ordered MgS0.8Se0.2 (R3m); DFT (LDA); electron effective mass: 0.23 m_e
InAl3O6 (R-3); DFT-PBE; electron effective mass: 0.36 m_e